Calculated properties

We ran RPBE//rev-vdW-DF2 on the reaction SiH4* → SiH3* + H* on Ru(0001) precovered with 11.8 F per nm² (1.02 nm² cell) (remark: not checked against measurements; an adsorbed state may be short-lived) and found that its reaction energy (each species adsorbed separately) is -0.15 eV.

When the reaction Na-O + HF → Na-F + H-O of one molecule with one Na-O bond in amorphous-phase Na2Si2O5 (one selected 2.2 Å bond with a low TS and a low product, the attacked Na bonded to 3 O, the leaving O bonded to 1 Si and 2 Na at 87° and 145° to the bond) is calculated with r2SCAN+rVV10 (remark: this method missed its lab check on reaction energies; a learned potential made the glass; other bonds change too; the search is unsure in glasses with a metal; the molecule falls apart with no barrier), the reaction energy (from the free gas and the empty glass, negative if favourable) is -2.04 eV.

We ran rev-vdW-DF2 on the elementary step Al(N(CH3)2)3F(ads) → Al(N(CH3)2)2F(ads) + N(CH3)2(ads) on ZrAl3(110) (D0₂₃ structure, Al termination) (remark: this method puts whole depositions too far uphill) and found that its reaction energy (each species adsorbed separately) is -1.27 eV.

When reaction of adsorbed hfac with adsorbed O to give CF3C(O)CC(CF3)O* and OH* on Rh(100) (hfac: hexafluoroacetylacetonate) is calculated with r2SCAN+rVV10//rev-vdW-DF2 (remark: not checked against measurements), the reaction energy (each species adsorbed separately) is -0.35 eV.

When the reaction Al(CH3CH(CH2)CH3)3Cl* → Al(CH3CH(CH2)CH3)2Cl* + CH3CH(CH2)CH3* on Al-terminated Ni2Al3(10-11) is calculated with r2SCAN+rVV10//rev-vdW-DF2 (remark: this method puts whole depositions too far uphill), the reaction energy (each species adsorbed separately) is -0.87 eV.

When the etch step (*NH)2(*O)Si(OH) + HF(g) + HF(g) → (*NH)(*O)SiF(OH) + *NH2 + HF(g) (HF breaking the Si-N back bond, with a second HF as the proton's relay) on a-Si2N2O with coverages of 1.7 nm⁻² for NH2, 3.4 nm⁻² for OH and 3.4 nm⁻² for NH (1.18 nm² slab cell, reaction at the Si with starting bonds of 1.62 and 1.66 Å to O and 1.70 and 1.73 Å to N, of which the 1.73 Å one is cleaved) is calculated with RPBE//r2SCAN+rVV10 (remark: not checked against measurements; its edge-sharing tetrahedra may be unusually reactive; one patch of a glass that a learned potential made; one site of one small amorphous model; the surface is metastable, as it has a lower form), the reaction energy (from the separated reactants to the separated products) is -0.55 eV, the reaction energy (from the separated reactants to the adsorbed products, before desorption) is -0.84 eV and the desorption energy of the gaseous product is 0.29 eV.

When the reaction Hf(CH3O)(MeCp)2(CH3)(NH3)* → Hf(CH3O)(MeCp)2(NH3)* + CH3* on Hf/N-terminated HfN(100) is calculated with optB88-vdW//rev-vdW-DF2 (remark: this method puts whole depositions too far uphill), the reaction energy (each species adsorbed separately) is 0.35 eV.

We ran r2SCAN on r2SCAN+rVV10 geometries on the reaction Zr-O + NH3 → Zr-NH2 + H-O of one molecule with one Zr-O bond in amorphous-phase ZrSiO4 (single reaction site picked for a low TS: breaking bond 1.98 Å, first shell of attacked Zr 6 O, first shell of leaving O 2 Zr, angle at leaving atom 103°) (remark: the same calculation in r2SCAN+rVV10 missed its lab check on reaction energies; a learned potential made the glass; other bonds change too; the search is unsure in glasses with a metal; the attacked bond doesn't fully break) and found that its reaction energy (from the free gas and the empty glass, negative if favourable) is -0.14 eV.

We ran HSE06-D3(BJ)//r2SCAN+rVV10 with a ωB97M-V cluster correction on the reaction N-H* + N-Ga(NH2)2* → (N)2Ga(NH2)* + NH3 (condensation; following N-H* + GaMe3 → N-GaMe2* + CH4 and then N-GaMe2* + NH3 → N-GaMe(NH2)* + CH4 and then N-GaMe(NH2)* + NH3 → N-Ga(NH2)2* + CH4; the grafted Ga is bonded to one N and one NH2 of the surface) on β-Si3N4(0001) surface with 6.0 NH2/nm² and 6.0 NH/nm² (in-plane supercell area of 1.50 nm²) (remark: not checked against measurements) and found that its reaction energy (to the separated products) is 0.98 eV, its reaction energy (to the adsorbed products, before desorption) is 0.15 eV and its desorption energy of the gaseous product is 0.83 eV.

When CHCHCH(ads) → C2H2(ads) + CH(ads) on C54-TiSi2(131), Si/Ti-terminated, Miller indices referred to axes a < b < c is calculated with RPBE//rev-vdW-DF2 (remark: not checked against measurements), the reaction energy (each species adsorbed separately) is -0.02 eV.

When the decomposition of surface-bound SiBr3CH3 to surface-bound SiBr2CH3 and Br on Si-terminated ZrSi2(021) (c < a < b) is calculated with rev-vdW-DF2 (remark: not checked against measurements), the reaction energy (each species adsorbed separately) is -1.71 eV.

When the elementary step RuF5* + AlCl2* → RuF4* + AlCl2F* on Al/Ru-terminated RuAl(110) is calculated with rev-vdW-DF2 (remark: this method puts whole depositions too far uphill), the reaction energy (each species adsorbed separately) is -1.70 eV.